DFT results

| Crystal | Symmetry | System | Method | Remark | Result | experiment |
|---|---|---|---|---|---|---|
| TiCpCl3 adsorbed on Si-terminated TiSi(210) (axes b < c < a) | - | - | optB88-vdW//rev-vdW-DF2 | the same calculation in rev-vdW-DF2 missed its lab check on binding energies | harmonic free energy of adsorption at 10 Pa (200 °C) -0.72 eV; harmonic free energy of adsorption at 10 Pa (300 °C) -0.43 eV; harmonic free energy of adsorption at 10 Pa (400 °C) -0.15 eV | - |
| H-free a-SiO_xC_y with 9 at.% C (cell composition Si42C10O64) | - | reaction Si-O + H2O → Si-OH + H-O of one molecule with one Si-O bond, representative scissile bond of 1.63 Å, attacked Si center 4-fold coordinated by O, departing O 2-fold by Si with a bond angle of 134° | r2SCAN+rVV10 | the glass is a bond-switching model; the attacked bond doesn't fully break | zero-point correction to the transition-state energy (relative to the free gas and the empty glass) 0.00 eV; zero-point correction to the reaction energy (from the free gas and the empty glass) 0.12 eV | - |
| aqueous cleavage of the Si-Br bond of Si(SiH3)3-Br (a cluster model of silicon after a halogen's etch) by HO2⁻ (keeping its O-O bond) | - | plus 3 explicit H2O, etchant conc. 1 M, proceeding associatively | LC-ωPBE-D3(BJ)/SMD//B3LYP-D4 | this method missed its lab check; the change with temperature is unreliable; rough, as its top isn't a saddle | log10 of the Eyring rate per bond in s⁻¹ (80 °C, 1 mol/L of etchant) 6.3 | - |
| gaseous ZrH2 | - | name: zirconium dihydride | ωB97M-V//ωB97X-D3(BJ) | - | change in the cation's energy on relaxing from the neutral's geometry -0.09 eV; change in the anion's energy on relaxing from the neutral's geometry -0.06 eV | - |
| Mo (110), bare | - | reaction MoOF4 → MoOF3* + F* at a full inhibitor layer of butanethiol (bound by BuSH → C4H9S* + ½ H2; 5.9 per nm²), less one molecule per cell,, surface cell area 1.54 nm² | optB88-vdW//r2SCAN+rVV10 | not checked against measurements; the inhibitors move aside, over an unknown barrier; the top may be a constrained point on the way into the layer | transition-state energy (relative to the separated reactants) -1.00 eV | - |
| amorphous SiO2 with 4.1 Si-CH3 per nm² | - | etch step (*O)3Si(CH3) + HF(g) → (*O)3SiF + CH4(g) (HF replacing CH3), at the Si that starts bonded to O at 1.61, O at 1.64, O at 1.66 and C at 1.84 Å, whose 1.84 Å bond breaks, 1.45 nm² cell | r2SCAN+rVV10 | may include the release of crowding strain; one patch of a glass that a learned potential made; one site of one small amorphous model | highest occupied level of the slab (after the step, with any gaseous product gone, relative to vacuum) -7.38 eV; lowest unoccupied level of the slab (after the step, with any gaseous product gone, relative to vacuum) -1.38 eV; change in the cell's outward dipole (after the step, with any gaseous product gone, from the surface before the step) -0.23 e Å | - |
| bare (111)-oriented copper surface | - | C atom (in C8H8O2Ru; bonded to H, 2 C and Ru; one of 4 alike) of reacted tricarbonyl(1,3-cyclohexadiene)ruthenium (split into C8H8O2Ru (on Cu) and CO (on Cu)), 1.14 nm⁻² coverage | r2SCAN ΔSCF on r2SCAN+rVV10 geometries | not checked against measurements; other products may be lower | core-level C 1s binding-energy shift (relative to C bonded to H, 2 C and Ru in gaseous Ru(chd)(CO)3, 1.43, 1.51 and 2.22 Å from its heavy neighbours, after adding the adsorbate-free surface's work function) -1.37 eV; initial-state part of the C 1s shift (relative to C bonded to H, 2 C and Ru in gaseous Ru(chd)(CO)3, 1.43, 1.51 and 2.22 Å from its heavy neighbours, after adding the adsorbate-free surface's work function) 0.82 eV; final-state (screening) part of the C 1s shift (relative to C bonded to H, 2 C and Ru in gaseous Ru(chd)(CO)3, 1.43, 1.51 and 2.22 Å from its heavy neighbours, after adding the adsorbate-free surface's work function) -2.19 eV | - |
| epsilon1-Cu3Ge | Pmmn | averaged over orientations, single crystal with fully diffuse surfaces, with the a axis shorter than b | PBEsol + a Boltzmann size-effect model | not checked against measurements; its bulk resistivity comes from a calculation that missed its lab check | thin-film resistivity at 295 K (5 nm thick) 16.6 μΩ cm; thin-film resistivity at 295 K (10 nm thick) 12.2 μΩ cm; thin-film resistivity at 295 K (20 nm thick) 9.83 μΩ cm; thin-film resistivity at 295 K (50 nm thick) 8.39 μΩ cm | - |
| Ce-doped tetragonal ZrO2 (P42/nmc) with 12.5% of the cation sites substituted | - | film constrained in plane to the (001) net of the polar phase, biaxially strained by +2%, own lowest-energy orientation, alloy modeled by one Zr28Ce4O64 SQS | DFT (LDA) | not checked against measurements; the tetragonal cell is distorted, and is tetragonal only on average | calculated band gap (counting any defect levels) 2.2 eV | - |
| glassy Ga2O3 | - | Ga atom (bonded to 5 O at 1.83 to 2.06 Å), quenched structure 3, no defects | DFT-r2SCAN | such values missed their lab check; a learned potential made the glass | quadrupole coupling C_Q of ⁷¹Ga -11.4 MHz; field-gradient asymmetry η 0.34 | - |
| amorphous InGaZnO4 of low density (5.24 g/cm³) | - | O atom (bonded to 1 In, 1 Ga and 1 Zn; 2.90 Å from the defect) at an O vacancy holding one H (charge -1; as H on metal; the missing O was bonded to 2 In, 1 Ga and 1 Zn; nearest metals Zn at 1.8 Å, Ga at 1.9 Å, In at 2.0 Å, In at 2.6 Å and In at 3.8 Å) | HSE06 on r2SCAN geometries | such values missed their lab check; a learned potential made the glass; it may ionize in a larger cell; metals trap two of the electrons, and in HSE06 such forms are almost never as stable as charge +1 | quadrupole coupling C_Q of ¹⁷O 5.39 MHz | - |
| amorphous mixed oxide of indium, gallium and zinc in the atomic proportions 2:2:1 | - | Zn atom (bonded to 4 O; 2.58 Å from the defect) at interstitial H (charge +1; as a hydroxyl; nearest metals Ga at 2.4 Å, Zn at 2.6 Å, In at 2.7 Å, Ga at 2.8 Å and In at 2.9 Å) | LAK on r2SCAN geometries | such values missed their lab check; a learned potential made the glass | quadrupole coupling C_Q of ⁶⁷Zn -35.5 MHz | - |
| titanium disilicide | Fddd | (110) face, outer planes as cut: Si2/Ti2/Si2/Si2 at depths of 0.0/0.7/1.4/2.1 Å, axes: 4.8 × 8.3 × 8.5 Å | optB88-vdW//rev-vdW-DF2 | not checked against measurements | work function 4.3 eV | TiSi2 (Fddd): work function = 3.95 eV |
| gas-phase reaction BiPh3 + H2O → BiPh2(OH) + C6H6 | - | - | ωB97M-V//PBE0-D3(BJ) | not checked against measurements | reaction enthalpy at 298 K -24.6 kJ/mol; Gibbs energy of reaction at 298 K and 1 bar -32 kJ/mol; Gibbs energy of reaction at 500 K and 1 bar -38 kJ/mol; Gibbs energy of reaction at 700 K and 1 bar -45 kJ/mol | - |
| NH(ads) + O(ads) → OH(ads) + N(ads) on Al-terminated Al3Ti(110) | - | - | harmonic transition-state theory on r2SCAN+rVV10//rev-vdW-DF2 | the same calculation in rev-vdW-DF2 missed its lab check on barriers | log10 of the forward rate constant in s⁻¹ (200 °C, per site at unit coverages) 0.6; log10 of the forward rate constant in s⁻¹ (300 °C, per site at unit coverages) 2.9; log10 of the forward rate constant in s⁻¹ (400 °C, per site at unit coverages) 4.5; log10 of the backward rate constant in s⁻¹ (300 °C, per site at unit coverages) 13.1 | - |
| aqueous Ge–Ge hydrolysis of the germanium model cluster GeH(GeH3)F–GeH3 | - | 3 additional explicit water molecules, pure water, associative mechanism | PBE0-D3(BJ)/SMD//B3LYP-D4 | this method missed its lab check | Gibbs energy of the reactant complex relative to the separated reactants (25 °C) 19.0 kJ/mol; Gibbs energy of the first intermediate relative to the separated reactants (adduct, 25 °C) 20.5 kJ/mol; Gibbs energy of the second transition state relative to the separated reactants (Ge-Ge breaks and H transfer, 25 °C) 136.0 kJ/mol; Gibbs energy of the second intermediate relative to the separated reactants (with the bond broken and a new group on the center, 25 °C) 133.1 kJ/mol; Gibbs energy of the product complex relative to the separated reactants (25 °C) 24.1 kJ/mol | - |